According to r²SCAN, YCoAl (Pnma) has a Co–Al nearest-neighbor distance of 2.46 Å and an Y–Co nearest-neighbor distance of 2.83 Å.
At the r²SCAN + spin-orbit coupling level, Ca2SiS8O28 (P21/c) shows a valence-band spin splitting Δ_v of 0.00 meV, a linear-in-k valence-band spin-splitting parameter of 0.00 eV Å, a conduction-band spin splitting of 0.00 meV and a CB spin-splitting coefficient α of 0.00 eV Å.